Q: What does r2SCAN+rVV10 give for yttrium and vanadium co-doped tetragonal-phase HfO2 (P42/nmc), at 6.25% and 6.25% of cation sites, respectively (stress-free, one quasi-random Hf28Y2V2O64 cell) (remark: the tetragonal cell is distorted, and is tetragonal only on average)?
A: The average Born effective charge of Y is 4.02 e, the average Born effective charge of Hf is 5.29 e, the average Born effective charge of V is 4.96 e and the average Born effective charge of O is -2.59 e.